Simulation summary

Formula; Space group; Case; Method; Result
monoclinic Al4AsIn2P3Sb2; C2; -; GGA-PBEsol; lowest optical-branch frequency at the BZ center (negative for an imaginary mode) 49.29 cm^-1
tetragonal AuGa2La3; P4/mmm; -1.5% (001) biaxial strain; r²SCAN+rVV10; theoretical electronic band gap 0.00 eV